reaction Hf(NH3)(Cp)* → Hf(Cp)* + NH3* on Hf/N-terminated HfN(100) by harmonic transition-state theory on RPBE//rev-vdW-DF2 (remark: only an estimate, as no saddle converged) => log10 of the rate constant of the forward reaction in s⁻¹ at 200 °C 12.3, log10 of the rate constant of the forward reaction in s⁻¹ at 300 °C 12.5, log10 of the rate constant of the forward reaction in s⁻¹ at 400 °C 12.6, log₁₀(k_−1/s⁻¹), reverse step, per site with θ = 1 for each reacting adsorbate, T = 300 °C 7.0